First-principles data

- RbAuS (Cmcm, no. 63): r2SCAN+rVV10 electron effective mass 0.47 electron masses
- ScPuI6 (C2/m, no. 12): r2SCAN+rVV10 electron effective mass 42.00 electron masses
- Ba2La2ZnW2O12 (R-3, no. 148): r2SCAN electron effective mass 3.30 electron masses
- Mg(IO3)2 (P21, no. 4): r2SCAN electron effective mass 1.70 electron masses
- Cs2OsBr5Cl (I4mm, no. 107): r2SCAN+rVV10 electron effective mass 16.00 electron masses
- Mg2FeTeO6 (P1, no. 1): r2SCAN+U electron effective mass 0.45 electron masses
- C2H6O6Zn (P21/c, no. 14): r2SCAN+rVV10 electron effective mass 4.30 electron masses
- CsRbCaH4 (I4mm, no. 107): r2SCAN electron effective mass 0.79 electron masses
- CoAu2F8 (P21/c, no. 14): r2SCAN+U electron effective mass 2.00 electron masses
- Sc(SH)S (Cmc21, no. 36): r2SCAN+rVV10 electron effective mass 1.00 electron masses
- Ac2O2(CO3) (Cmcm, no. 63): r2SCAN electron effective mass 0.53 electron masses
- Cs4GeSiS6 (Cm, no. 8): r2SCAN+rVV10 electron effective mass 2.40 electron masses
- Ba2Sn(OH)8 (P21/c, no. 14): r2SCAN electron effective mass 0.47 electron masses
- Ag2HgI4 (I-4): r2SCAN+rVV10 electron effective mass 0.27 electron masses
- LiMg2AlS4 (Pmn21, no. 31): r2SCAN electron effective mass 0.32 electron masses
- RbCr(CO3)2 (R-3, no. 148): r2SCAN+U electron effective mass 4.00 electron masses